## W2Ta2C3 [C2/m]
r²SCAN results
⟨d⟩ from the W site to its 4 NNs: 2.150 angstrom